DFT results

a-InGaZnO4 model prepared by cooling at 3 K/ps, O atom (neighbours Ga at 1.95 Å (which has 5 O), Zn at 2.04 Å (4 O), In at 2.25 Å (5 O), In at 2.42 Å (6 O); 2.68 Å from the defect) at an O vacancy (charge +1; the missing O was bonded to 3 In and 1 Zn; nearest metals In at 2.1 Å, Zn at 2.2 Å, In at 2.6 Å, In at 3.1 Å and In at 3.3 Å) | LAK on r2SCAN geometries (remark: not checked against measurements; a learned potential made the glass; it may ionize in a larger cell; this form is never the stable one in HSE06) | isotropic ¹⁷O hyperfine coupling: -92.0 MHz | principal ¹⁷O hyperfine value (smallest in size): -86.0 MHz | principal ¹⁷O hyperfine value (middle in size): -86.0 MHz | principal ¹⁷O hyperfine value (largest in size): -104 MHz